First-principles data

LaRh6Ge4 in P-6m2, Si substituting for Ge (9-fold site), 25% Si doping by DFT (LDA) → density of states within about 0.4 eV of the Fermi level 0.398 states/eV per atom
Nb6MoCr in I4/mmm, (100) face, 6.8 Å slab by DFT-HSE06 → computed band gap 0.0 eV
ZrCoSi in P21/m, Al substituting for Si (next to 3 Co and 6 Zr), site fraction 1/12 by DFT-r2SCAN → lattice constant a 6.350 Å, lattice constant b 3.852 Å, lattice constant c 10.86 Å, mean distance from the doped site to its 9 nearest neighbours 2.658 Å, change in volume per atom 0.694 %
FeCuO3 in R-3, neutral Fe interstitial, 40-atom cell by DFT-r2SCAN (remark: not the ground state) → largest shift of a host atom 0.413 Å
RbLi2YCl6 in R-3, neutral Li interstitial, 40-atom cell, from the pure elements by DFT-r2SCAN → defect formation energy 1.3 eV
AuAg2SiSe4 in I-42m, (100) face, 14.4 Å slab by DFT-HSE06 → computed band gap 0.0 eV
CrIr4, (110) slab, ≈8-Å-thick layer, film plane {210} in the underlying cubic frame by PBEsol+DMFT → largest lasting moment of a d shell in the paramagnet 1.034 μB, largest instantaneous moment of a d shell 2.300 μB, mass enhancement of the quasiparticles 1.361
Y3LuSc4In2N10 in C2 by DFT-HSE06 → density 6.444 g/cm³, mean distance to the nearest neighbour 2.289 Å, lattice constant a 5.700 Å, lattice constant b 16.60 Å, lattice constant c 5.729 Å, β of the conventional cell 109.5 °
HfMoSn2Se8, Ga substituting for Sn in a sheet, 1 in 6 by PET-MAD-S 1.6 (machine-learned potential) (remark: doubtful: the cell's symmetry or starting geometry may have kept it from a lower structure) → substitution energy 0.1 eV
RhIn2 in P4/mmm, Pd substituting for Rh, 1 in 8 by DFT-PBEsol → density of states within about 0.4 eV of the Fermi level 0.486 states/eV per atom
CaZrCu2 in P4/mmm, neutral Cu vacancy, 32-atom cell by DFT-r2SCAN → density of states within about 0.4 eV of the Fermi level 0.782 states/eV per atom
BaMnAs2O8 in C2/m, (100) face, 4.0 Å slab by DFT-PBEsol (remark: not the ground state; doubtful) → work function 6.5 eV
MnPd6In in P4/mmm, neutral missing Mn atom, 32-atom simulation cell by PBEsol+DMFT → largest lasting moment of a d shell in the paramagnet 4.089 μB, largest instantaneous moment of a d shell 4.171 μB
Sc5AlN6 in Pmmm, neutral missing Sc atom (site 1 of 3), 48-atom simulation cell by r²SCAN+D3(BJ) (remark: doubtful: the moment doesn't fit the electron count, so bands are partly filled on this k-mesh) → net spin moment of the cell 1.282 μB, largest spin moment on one atom 0.195 μB
SrPdAgSi2 in I-4m2, Zr substituting for Sr, site fraction 1/5 by DFT-PBEsol → substitution energy 0.2 eV
Ti4FeRh in P4/mmm, (101) surface, 11.4 Å film by BEEF-vdW → work function 3.5 eV
CuGaTi2O6 in R3, Pd substituting for Cu, site fraction 1/4 by AM05 → net spin moment of the cell 1 μB, largest spin moment on one atom 0.660 μB
ordered Hf0.5Zr0.5Zn2, (100) slab, thickness ≈ 8 Å, indexed as {11-20} in the underlying hexagonal cell, Li substituted for the outermost Zn by optB88-vdW → work function 3.5 eV
Ti2ZnN MAX phase, (10-10) face, 5.2 Å slab by DFT-HSE06 → computed band gap 0.0 eV
MgYRh4Sb2 in R-3m, (11-20) face, 11.1 Å slab by DFT-r2SCAN → computed band gap 0.0 eV
ZrFeSb in P63mc, (11-20) face, 8.6 Å slab by DFT-PBEsol (remark: doubtful: the cells may be in different spin or electronic states, so their differences needn't come from the stated change) → work function 4.1 eV
BaNiRuGe2 in I-4m2 by DFT-PBEsol → bulk modulus 72 GPa
Fe6Co5Ni, (10-10) slab, ≈10-Å-thick layer, film plane {211} in the underlying cubic frame by HSE12s → net moment 2.5 μB/atom
Y2Cu2O5 in C2/m by DFT-r2SCAN → lattice constant a 12.37 Å, lattice constant b 3.903 Å, lattice constant c 4.865 Å, density 5.858 g/cm³, mean distance to the nearest neighbour 1.979 Å, β of the conventional cell 111.7 °